Computed values

* orthorhombic Sr2Bi3 (Pnna, orthorhombic), p-type carriers: r2SCAN+SOC (remark: The undoped crystal's own electrons and holes change the coefficient by 10 μV/K or more up to 10²¹ per cm³ at 300 K, up to 10²¹ at 600 K and up to 10²¹ at 900 K, and the second set's often at heavier doping and lower temperature too. Those values, of which some even have their sign reversed, hang on the overlap, and on giving electrons and holes the same relaxation time. r2SCAN can close a real gap. HSE06 gives these bands no gap) Seebeck coefficient at 900 K (doping 1e+18 per cm³) -18 μV/K, Seebeck coefficient at 900 K (doping 1e+19 per cm³) -18 μV/K, Seebeck coefficient at 900 K (doping 1e+20 per cm³) -18 μV/K, Seebeck coefficient at 900 K (doping 1e+21 per cm³) -22 μV/K